Computed values

GAM predicts that AlGa2(0 0 1) surface (No. 123) (6.1 Å film) has a WF of 4.31 eV.